DFT results

MnPdVSe4 (space group Cm) was studied in r2SCAN, where its calculated energy band gap equals 0.00 eV.